Simulation summary

When the (In_{Si} + Sn_{Si}) complex in diamond cubic elemental silicon (No. 227) (charge 0, spin 1/2, about C3v symmetry, nucleus: In with 3 Si at 2.51 Å and 1 Sn at 2.80 Å, part of the defect, 2.8 Å from the atom with the most spin) is calculated with DD-PBE0 on HSE06 geometries (remark: the isotropic part lacks core polarization), the A_iso(¹¹⁵In) is -39.1 MHz and the anisotropic ¹¹⁵In hyperfine interaction constant b (A∥ = a + 2b) is 70.6 MHz.

When I(ads) on Ni(111) is calculated with optB88-vdW//rev-vdW-DF2 (remark: the same calculation in rev-vdW-DF2 missed its lab check on binding energies), the harmonic ΔG_ads at 200 °C, 10 Pa is -2.14 eV, the harmonic ΔG_ads at 300 °C, 10 Pa is -1.93 eV and the harmonic ΔG_ads at 400 °C, 10 Pa is -1.73 eV.

When an O atom (bonded to 3 In at 2.07 to 2.26 Å) in amorphous oxide of In and Ga in the atomic ratio 3:1 (melt-quench model no. 2, without defects) is calculated with r²SCAN with semicore states (remark: such values missed their lab check; a learned potential made the glass), the electric quadrupole coupling constant C_Q of the O-17 nucleus is 2.46 MHz.

We ran DD-RSH-CAM on P on Si's site in β-MoSi2 (P6222) (remark: a further charge may be stable; this method missed its lab check) and found that its maximum stable charge state is 1 e and its lowest value of q among the stable charge states is 0.00 e.